1. Mn3Si (space group Fm-3m), germanium dopant on a silicon site (Ge_Si), sublattice concentration 1/8: r2SCAN meta-GGA (remark: doubtful: the cells may be in different spin or electronic states, so their differences needn't come from the stated change) lattice constant a 5.659 Å, mean distance from the doped site to its 8 nearest neighbours 2.480 Å, change in volume per atom 4.899 %
2. MgPd6Ga8 (space group R-3): r2SCAN meta-GGA lattice constant a 7.410 Å, lattice constant c 15.47 Å, density 8.267 g/cm³, mean distance to the nearest neighbour 2.528 Å, shortest distance between two atoms 2.512 Å
3. Ba3W2O9 (space group R-3m): r2SCAN meta-GGA lattice constant a 5.742 Å, lattice constant c 20.90 Å
4. CuInHfSe4 (space group Imma), manganese dopant on a copper site (Mn_Cu), sublattice concentration 1/4: r2SCAN meta-GGA lattice constant a 7.650 Å, lattice constant b 7.828 Å, lattice constant c 11.27 Å, mean distance from the doped site to its 4 nearest neighbours 2.520 Å, change in volume per atom 1.390 %
5. MnNiN2 (space group I-42d), Al substituting for Ni, 1 in 8: r2SCAN meta-GGA lattice constant a 4.287 Å, lattice constant c 8.442 Å, mean distance from the doped site to its 4 nearest neighbours 1.863 Å, change in volume per atom 0.649 %
6. Mg3RuRh2Sn3 (space group P-62m): r2SCAN meta-GGA lattice constant a 7.539 Å, lattice constant c 3.272 Å, density 7.587 g/cm³, mean distance to the nearest neighbour 2.757 Å, shortest distance between two atoms 2.705 Å
7. Fe5Pt3Ni2 (space group P4/mmm), palladium dopant on a nickel site (Pd_Ni), 12.5% Pd doping: DFT (PBEsol) lattice constant a 2.635 Å, lattice constant c 18.09 Å, mean distance from the doped site to its 12 nearest neighbours 2.591 Å, change in volume per atom 0.926 %
8. Zr2Si2TeSe (space group P4mm), indium dopant on a silicon site (In_Si), sublattice concentration 1/8: r2SCAN meta-GGA lattice constant a 3.664 Å, lattice constant c 9.550 Å, mean distance from the doped site to its 8 nearest neighbours 2.794 Å, change in volume per atom 2.197 %
9. Ca2ScBiO6 (space group P2_1/c), antimony dopant on a bismuth site (Sb_Bi), sublattice concentration 1/4: r2SCAN meta-GGA lattice constant a 5.550 Å, lattice constant b 5.738 Å, lattice constant c 9.701 Å, mean distance from the doped site to its 6 nearest neighbours 2.002 Å, change in volume per atom -1.335 %
10. Sc3PdAg3O8 (space group C2/m), mercury dopant on a silver site (Hg_Ag) (site 2 of 2), sublattice concentration 1/6: r2SCAN meta-GGA lattice constant a 10.98 Å, lattice constant b 6.322 Å, lattice constant c 7.527 Å, change in volume per atom 0.872 %
11. Cd7ZnSe5Te3 (space group Pm): HSE06 hybrid DFT lattice constant a 7.652 Å, lattice constant b 4.412 Å, lattice constant c 14.45 Å
12. Sc3VO6 (space group R-3), Zr substituting for Sc, 16.7% Zr: r2SCAN meta-GGA lattice constant a 8.873 Å, lattice constant c 10.29 Å, mean distance from the doped site to its 6 nearest neighbours 2.109 Å, change in volume per atom 1.876 %
13. Y3NO3 (space group R-3m), carbon dopant on a nitrogen site (C_N), sublattice concentration 1/4: r2SCAN meta-GGA lattice constant a 6.798 Å, lattice constant c 16.65 Å, mean distance from the doped site to its 4 nearest neighbours 2.371 Å, change in volume per atom 0.881 %
14. Zr5C3N2 (space group C2/m), Nb substituting for Zr (site 3 of 3), 1 in 15: r2SCAN meta-GGA lattice constant a 5.695 Å, lattice constant b 3.288 Å, lattice constant c 13.56 Å, mean distance from the doped site to its 6 nearest neighbours 2.284 Å, change in volume per atom -0.906 %
15. Cd4Zn4Se7Te (space group Pmm2): r2SCAN meta-GGA lattice constant a 4.199 Å, lattice constant b 8.367 Å, lattice constant c 12.02 Å
16. CuAl11 (space group C2/m): r2SCAN meta-GGA lattice constant a 14.40 Å, lattice constant b 2.797 Å, lattice constant c 9.254 Å, density 3.212 g/cm³, mean distance to the nearest neighbour 2.741 Å, β of the conventional cell 91.30 °